DFT results

At the r2SCAN meta-GGA level, neutral V_{Sc} in tetragonal Pd2TiSc (P4/mmm) (32 atoms/cell) shows a mean outward shift of the defect site's first shell of neighbours of 0.008 Å and a largest shift of a host atom of 0.305 Å.
At the HSE06 hybrid DFT level, P_{N} in tetragonal Be2CaN2 (I4/mcm) (1/16 substitution) shows a calculated widest gap near the Fermi level of 3.128 eV and a calculated gap between filled and empty levels of 3.128 eV.
At the GGA-PBEsol level, orthorhombic ordered Cs0.5Rb0.5NpCuS3 (Amm2) shows a density of states within about 0.4 eV of the Fermi level of 1.000 states/eV per atom, a spin polarisation near the Fermi level of 99.99 %, a largest spin moment on one atom of 2.922 μB and an energy of mixing from CsNpCuS3 and RbNpCuS3 in the Cmcm structure of 1.945 meV/atom.
At the PET-OMAD-S (machine-learned potential) level, an orthorhombic Rh2W(010) slab (Pnma) (4.3 Å slab) shows a surface energy of 2.47 J/m2.
At the DFT-LDA level, Al2PAs (P3m1) shows a calculated widest gap near the Fermi level of 1.525 eV and a calculated gap between filled and empty levels of 1.525 eV.
At the HSE06 hybrid DFT level, the (010) surface of HgZn2Te3 (Cc) (13.2 Å film) shows an electron affinity of 3.71 eV.
At the PET-OMat-S (machine-learned potential) level, triclinic ordered Cs0.75Rb0.25Se3 (P1) shows a volume of 38.1 Å³/atom.
At the WC level, Zr_{Y} in monoclinic YLa2Mg5 (C2/m) (1/4 substitution) (remark: doubtful: it includes the strain energy of another functional's geometry) shows a substitution energy of 0.67 eV.
According to r2SCAN meta-GGA, a tetragonal CoRh2Mo(100) slab (I4/mmm) (5.6 Å slab) has a net magnetic moment of 0.62 μB/atom.
At the r2SCAN meta-GGA level, a hexagonal CrBa3N3(0001) slab (P63/m) (8.1 Å slab) shows a surface energy of 0.63 J/m2.
At the AM05 level, a monoclinic AgPd4O8(110) slab (C2/m) (10.4 Å slab) shows a work function of 6.42 eV.
According to r2SCAN-L, Pd_{Be} in wurtzite-derived beryllium silicon nitride (1/8 substitution) (remark: doubtful: it includes the strain energy of another functional's geometry) has a substitution energy of 6.65 eV.